PBEsol gives a single Os adatom on bare β-Si3N4(0001) (remark: the same calculation in r2SCAN+rVV10 missed its lab check on metal adatoms; the surface is metastable, as it has a lower form) an adsorption energy relative to the free atom (negative = bound) of -6.798 eV.
RPBE predicts that a single Cu adatom on a single pseudomorphic layer of Ru on Pt(111) (remark: the same calculation in r2SCAN+rVV10 missed its lab check on metal adatoms; the added element's arrangement is assumed) has an adsorption energy relative to the free atom (negative = bound) of -3.110 eV.
r2SCAN+rVV10 predicts that a single Ta adatom on 1.5% biaxially tensile-strained Al(111) (remark: this method missed its lab check on metal adatoms; the adatom is metastable, as it's lower once it enters or rearranges the surface) has an adsorption energy relative to the free atom (negative = bound) of -4.313 eV.
HSE06+D3(BJ)//r2SCAN+rVV10 gives a single N adatom on clean MgO(100) (remark: not checked against measurements) an adsorption energy relative to the free atom (negative = bound) of -0.986 eV.